Computed values

anatase TiO2 with 4 Te for Ti in 8 formula units, one quasi-random cell, stress-free, space group P1, the ideal anatase cell's axes a ≤ b
functional: PBEsol on r²SCAN+rVV10 geometries
remark: not checked against measurements; the anatase cell is partly reconstructed; functionals give different forms of the anatase cell
mean Born effective charge Z*aa of Te: 4.99 e
mean Born effective charge Z*bb of Te: 4.01 e
site-averaged BEC of Te along c: 5.26 e
mean Born effective charge Z*aa of Ti: 5.94 e
mean Born effective charge Z*bb of Ti: 5.79 e
site-averaged BEC of Ti along c: 5.54 e